First-principles data

alpha-quartz germania [P3121], F(O) defect; HSE06 (remark: the host's gap may be too narrow; this method missed its lab check); (+1/-1) transition level above the valence band 4.33 eV; (+1/-1) transition level below the conduction band 1.52 eV
monoclinic hafnia, La(Hf) defect, total spin moment of 3 μB in the +2 charge state and 2 μB in the +1 charge state; HSE06 (remark: the same atoms are lower as another defect; the host itself traps this carrier about as well); (+2/+1) double donor level above the valence band 0.23 eV; (+2/+1) double donor level below the conduction band 5.49 eV
intralayer C interstitial in free-standing monolayer 2H-WS2; r²SCAN+rVV10 (remark: the same atoms are lower as another defect; a charge between them is left out, and may be lower; an unsure charge correction; such values missed their lab check); (0/-2) transition level above the valence band 2.59 eV; (0/-2) transition level below the conduction band -0.62 eV; (0/-2) charge transition level relative to the vacuum level -3.36 eV
Al7BN8 [Cm], Ti(B) defect, atomically ordered alloy; r²SCAN with HSE06 band edges (remark: less sure for a partly filled d or f shell; the host's gap may be too narrow; this method missed its lab check); (+1/0) donor level above the valence band 3.44 eV; (+1/0) donor level below the conduction band 1.65 eV; (0/-1) acceptor level above the valence band 4.43 eV; (0/-1) acceptor level below the conduction band 0.66 eV
N on O's site in amorphous In-Ga-Zn oxide (In:Ga:Zn = 2:2:1), at an O site originally bonded to In at 2.12 Å, Zn at 2.13 Å, In at 2.19 Å, In at 2.25 Å; r2SCAN (remark: a learned potential made the glass; not checked against measurements, and a related check on crystals missed; one site in one model); (+1/-1) transition level above the valence band 0.61 eV
sinoite (disilicon dinitride oxide), Zr(Si) defect; DD-RSH-CAM (remark: less sure for a partly filled d or f shell; the carriers may be the host's own; a charge may not be stable; the host's gap may be too wide); (-2/-3) triple acceptor level above the valence band 7.65 eV; (-2/-3) triple acceptor level below the conduction band 0.46 eV
S_N in free-standing monolayer h-BN; r²SCAN+rVV10 (remark: such values missed their lab check); (+1/0) donor level above the valence band 2.69 eV; (+1/0) charge transition level relative to the vacuum level -3.35 eV; (0/-1) acceptor level above the valence band 4.30 eV; (0/-1) charge transition level relative to the vacuum level -1.74 eV
copper(I) oxide (Cu2O) [Pn-3m], Pd(Cu) defect; G0W0@r²SCAN + r²SCAN relaxation energies (remark: spin-orbit coupling matters here, and is left out; less sure for a partly filled d or f shell; a doubtful quasiparticle; not converged with the cell's size; not checked against measurements); (+1/0) donor level above the valence band 0.20 eV
Ta on W's site in free-standing monolayer 2H-WTe2; r²SCAN+rVV10 (remark: depends on the cell's size; such values missed their lab check); (+1/0) donor level above the valence band -0.21 eV; (+1/0) donor level below the conduction band 1.38 eV; (+1/0) charge transition level relative to the vacuum level -5.09 eV
ordered inverse spinel zinc orthostannate [P4122], Si(Zn) defect, 4c site, 4-fold coordinated by oxygen, average site–O distance 1.99 Å; DD-RSH-CAM + a hydrogenic model with r²SCAN's band mass (remark: the host's gap may be too wide); (+2/+1) double donor level above the valence band 4.67 eV; (+2/+1) double donor level below the conduction band 0.11 eV; (+1/0) donor level above the valence band 4.75 eV; (+1/0) donor level below the conduction band 0.03 eV
interstitial Al impurity in hydrogenated silicon carbonitride dielectric (amorphous SiCN:H, [H] = 39 at.%), average of the lowest-energy sites of the cells; HSE06 on r²SCAN geometries (remark: not checked against measurements; the glass is a bond-switching model); (+3/+1) transition level above the valence band 0.29 eV
monoclinic ZrO2 [P21/c], N on O's site, on the 4e site with 3 Zr + 1 O neighbours at a mean 2.21 Å; r²SCAN with HSE06 band edges (remark: an unsure finite-size correction; a charge may not be stable; the host's gap may be too narrow; this method missed its lab check); (+4/+3) transition level above the valence band 1.32 eV; (+4/+3) transition level below the conduction band 3.89 eV
4H-silicon carbide, Pt(i) defect, most favourable atomic arrangement for each defect charge; r2SCAN (remark: not checked against measurements); (+2/+1) double donor level above the valence band 0.35 eV; ∂(ε(+2/+1) − E_VBM)/∂P 0 meV/GPa; pressure coefficient of the (+2/+1) transition level relative to the conduction band, as depth below the CBM 2 meV/GPa
N_O in amorphous In-Ga-Zn-O (In:Ga:Zn = 1:4:1), O site, first coordination shell in the undefected structure: 2 Ga (1.87, 2.10 Å) + 1 In (2.18 Å); HSE06 (remark: a learned potential made the glass; not checked against measurements, and a related check on crystals missed; one site in one model); (+1/-1) transition level above the valence band 1.93 eV
free-standing 2H-MoTe2 monolayer with Au at the Mo site; rev-vdW-DF2 (remark: such values missed their lab check); (+2/+1) double donor level above the valence band -0.40 eV; (+2/+1) double donor level below the conduction band 1.51 eV; (+2/+1) charge transition level relative to the vacuum level -5.48 eV; (+1/0) donor level above the valence band 0.01 eV; (+1/0) donor level below the conduction band 1.10 eV; (+1/0) charge transition level relative to the vacuum level -5.07 eV
monoclinic gallium(III) oxide, B(Ga) defect, Wyckoff position 4i, 4-fold coordinated by O, average bond length 1.85 Å; HSE06 (remark: the carriers may be the host's own; a charge may not be stable; the host's gap may be too narrow); (+2/+1) double donor level above the valence band 0.46 eV; (+2/+1) double donor level below the conduction band 3.76 eV